SrCd6Ag4 in P-6m2 by PET-OMat-S (machine-learned potential) -> stiffness matrix element C44 9.25 GPa, highest phonon frequency at q = 0 for the cell used in the calculation 137.8 cm-1, ν_H 0.442, aggregate compressional wave velocity V_P 2.799 km s⁻¹, polycrystalline shear wave velocity 0.905 km s⁻¹, θ_D from elastic constants 107.4 K
intermetallic Hf2Pt2AlBi in I-42d by PET-MAD-S 1.6 (machine-learned potential) -> stiffness matrix element C44 49.72 GPa, highest phonon frequency at q = 0 for the cell used in the calculation 312.3 cm-1, ν_H 0.335, aggregate compressional wave velocity V_P 3.884 km s⁻¹, polycrystalline shear wave velocity 1.934 km s⁻¹, θ_D from elastic constants 233.7 K
YCu4Zn2 in I4/mmm by PET-MAD-S 1.6 (machine-learned potential) -> stiffness matrix element C44 33.42 GPa, ν_H 0.322, aggregate compressional wave velocity V_P 4.452 km s⁻¹, polycrystalline shear wave velocity 2.282 km s⁻¹, θ_D from elastic constants 312.4 K
Rb2PdH4 (rubidium palladium hydride) in I4/mmm by SevenNet-l3i5 (machine-learned potential) -> stiffness matrix element C44 4.51 GPa, ν_H 0.325, aggregate compressional wave velocity V_P 2.640 km s⁻¹, polycrystalline shear wave velocity 1.344 km s⁻¹, θ_D from elastic constants 159.8 K
intermetallic MnNi2Cu in I4/mmm by PET-OMat-S (machine-learned potential) -> stiffness matrix element C44 113.9 GPa, ν_H 0.155, aggregate compressional wave velocity V_P 4.570 km s⁻¹, polycrystalline shear wave velocity 2.919 km s⁻¹, θ_D from elastic constants 423.4 K
ordered AlP0.25As0.5Sb0.25 in I-4 by PET-OMat-S (machine-learned potential) -> stiffness matrix element C44 47.67 GPa, highest phonon frequency at q = 0 for the cell used in the calculation 378.7 cm-1, ν_H 0.260, estimated Vickers hardness (empirical correlation) 5.582 GPa, aggregate compressional wave velocity V_P 5.704 km s⁻¹, polycrystalline shear wave velocity 3.250 km s⁻¹
intermetallic Ru5Rh3Pt2 in P3m1 by PET-OMat-S (machine-learned potential) -> stiffness matrix element C44 70.30 GPa, ν_H 0.327
MnFe7Pt3Ni3 in P4mm by SevenNet-0 (machine-learned potential) (remark: doubtful: the cell is unstable against strain in DFT) -> stiffness matrix element C44 85.13 GPa, ν_H 0.345